Simulation summary

Calculations on La4ScMg3 (space group Cmmm) with PBE yield a formation energy of -0.05 eV per atom.

With HSE06, we obtain for Tl2Sn(BO3)2 (space group R-3m) a formation energy of -1.78 eV per atom.

Calculations on rhombohedral LaCa3Sb3 (space group R3c) with PBEsol yield a formation energy of -1.13 eV per atom.

With r2SCAN+U, we obtain for monoclinic Mn2O4H (space group Pc) a formation energy of -1.73 eV per atom.

With r²SCAN, we obtain for orthorhombic Ir4U3Ge4 (space group Immm) a formation energy of -0.68 eV per atom.

With r²SCAN, we obtain for hexagonal SnAgTm (space group P-62m) a formation energy of -0.59 eV per atom.

Calculations on orthorhombic NiNa2O2 (space group Cmc21) with PBEsol yield a formation energy of -1.21 eV per atom.

With r²SCAN, we obtain for cubic CeKCs2Cl6 (space group Fm-3m) a formation energy of -2.46 eV per atom.

Calculations on BaCu2S2 (space group P-3m1) with r2SCAN+rVV10 yield a formation energy of -1.05 eV per atom.

With r²SCAN, we obtain for Mn3Ni2Ga (space group Pmmm) a formation energy of -0.24 eV per atom.

Calculations on triclinic MnV3O12H12 (space group P1) with r2SCAN+U+rVV10 yield a formation energy of -1.55 eV per atom.

Calculations on monoclinic MgCa3O4 (space group C2/m) (no spin) with r2SCAN+U yield a formation energy of -3.14 eV per atom.

Calculations on Mg(OH)2·H2O (space group P1) with vdW-DF-cx yield a formation energy of -1.46 eV per atom.

Calculations on Na2SrCdSb2 (space group Pmc21) with r²SCAN yield a formation energy of -0.72 eV per atom.

Calculations on rhombohedral BiGdSe3 (space group R3c) with r2SCAN+rVV10 yield a formation energy of -1.23 eV per atom.

Calculations on orthorhombic TaKS3 (space group Pnma) with r2SCAN+rVV10 yield a formation energy of -1.32 eV per atom.